A random O atom in amorphous In-Ga-Zn-O (In:Ga:Zn = 4:1:1) (defect-free) was studied in r²SCAN with half a core hole (remark: such values missed their lab check; a learned potential made the glass), where its 1σ of the O K-edge XANES centroid (N = 32 sites) equals 0.32 eV, its centre of gravity of the oxygen K-edge absorption spectrum in the range 528–548 eV (broadened by 1 eV, calibrated to the experimental ZnO peak), mean for the 7 sites with 2 In and 1 Ga nearest neighbours equals 538.68 eV, its center of gravity of the O K-edge absorption from 528 to 548 eV (mean of the 3 sites coordinated to 2 In, 1 Ga and 1 Zn, with 1 eV broadening, energy scale calibrated to the measured ZnO peak) equals 538.38 eV, its O K-edge XAS centroid (528–548 eV, 1 eV broadening, calibrated to the measured ZnO peak, averaged over the 3 O sites bonded to 3 In) equals 538.42 eV, its centre of gravity of the oxygen K-edge absorption spectrum in the range 528–548 eV (broadened by 1 eV, calibrated to the experimental ZnO peak), mean for the 8 sites with 3 In and 1 Zn nearest neighbours equals 538.45 eV and its O K-edge XAS centroid (528–548 eV, 1 eV broadening, calibrated to the measured ZnO peak, averaged over the 3 O sites bonded to 4 In) equals 538.21 eV.
Al(CH₃)₂BrCl(ads) → Al(CH₃)₂Cl(ads) + Br(ads) on Al-terminated Al₃Ti(110) was studied in optB88-vdW//rev-vdW-DF2 (remark: this method puts whole depositions too far uphill; an adsorbate has partly split), where its reaction energy relative to isolated adsorbed species, without coadsorbate interactions equals 0.18 eV.